DFT results

When a surface Mo atom (bonded to 10 Mo, and to F of the adsorbate; 0.1 Å above the adsorbate-free surface's top heavy atom; one of 5 alike) beside reacted SiF4 (split into F3Si (on Mo) and F (on Mo)) on adsorbate-free Mo(110) (θ = 0.89 nm⁻²) is calculated with PBEsol ΔSCF on r²SCAN+rVV10 geometries (remark: its lab check passed, but had no case like this; other products may be lower), the Mo 3d5/2 binding energy (referenced to the Fermi level, calibrated to one measured line) is 227.83 eV and the Mo 3d5/2 binding energy shift relative to the substrate peak is -0.07 eV.